With transition-state theory on ωB97M-V//r2SCAN+rVV10, we obtain for the reaction OH* + benzotriazole → C6H4N3* + H2O on amorphous HfO2 with 6.7 OH per nm² (1.19 nm² cell, gas at 10 Pa) (remark: r2SCAN+rVV10 missed its lab check on sticking probabilities; a lower path may exist; one patch of a glass that a learned potential made; other bonds change too) an Arrhenius activation energy of the reaction from the adsorbed state at 250 °C of 0.42 eV, a base-10 logarithm of the unimolecular rate constant from the adsorbed state in s⁻¹ at 250 °C of 9.3, a log10 of the back-reaction rate constant in s⁻¹ at 250 °C of 12.8 and a log10(r_fwd / s⁻¹) per site at 250 °C, reverse reaction neglected of 4.3.
With transition-state theory on ωB97M-V//r2SCAN+rVV10, we obtain for the reaction O-H* + Ta(NMe2)5 → O-Ta(NMe2)4* + HNMe2 (Ta(NMe2)5 = pentakis(dimethylamido)tantalum) at a full inhibitor layer of (dimethylamino)trimethylsilane (bound by SiMe3(NMe2) + H* → SiC3H9* + C2H7N; 2.8 per nm²) on amorphous SiO2 with 4.1 OH per nm² (1.45 nm² cell, gas at 10 Pa) (remark: not checked against measurements; a higher saddle may lie on the way; one patch of a glass that a learned potential made; the slab has a lower form; with estimated vibrations) an Arrhenius activation energy of the reaction from the adsorbed state at 250 °C of 2.71 eV, a base-10 logarithm of the unimolecular rate constant from the adsorbed state in s⁻¹ at 250 °C of -13.4 and a log10 of the reactive uptake coefficient at 250 °C of -29.4.
Calculations on the reaction N-H* + TiCl4 → N-TiCl3* + HCl at a full inhibitor layer of acetylacetone (enol) (bound by Hacac + NH2* → C5H7O2* + NH3; 3.4 per nm²), less one molecule per cell, on a-Si3N4 slab terminated by NH2 (4.3 nm⁻²) and NH (4.3 nm⁻²) (1.16 nm² surface unit cell, gas-phase pressure of 10 Pa) with transition-state theory on HSE06-D3(BJ)//r2SCAN+rVV10 (remark: not checked against measurements; its edge-sharing tetrahedra may be unusually reactive; one patch of a glass that a learned potential made; the slab has a lower form; with estimated vibrations) yield an Arrhenius activation energy of the reaction from the adsorbed state at 250 °C of 2.01 eV, a base-10 logarithm of the unimolecular rate constant from the adsorbed state in s⁻¹ at 250 °C of -6.3, a log10 of the back-reaction rate constant in s⁻¹ at 250 °C of 11.5 and a log10 of the reactive uptake coefficient at 250 °C of -14.4.
With transition-state theory on r2SCAN+rVV10, we obtain for the reaction Et2S2 → C2H5S* + C2H5S* (Et2S2 = diethyl disulfide) on clean Cu(111) (0.88 nm² surface unit cell, gas-phase pressure of 10 Pa) (remark: this method missed its lab check on sticking probabilities; crowded by its periodic images) an Arrhenius activation energy of the reaction from the adsorbed state at 250 °C of 0.11 eV, a log₁₀ of the Arrhenius prefactor for the surface reaction starting from the adsorbed state, in s⁻¹, at 250 °C of 13.1, a base-10 logarithm of the unimolecular rate constant from the adsorbed state in s⁻¹ at 250 °C of 12.0, a log10 of the back-reaction rate constant in s⁻¹ at 250 °C of -3.0 and a log10 of the reactive uptake coefficient at 250 °C of 0.0.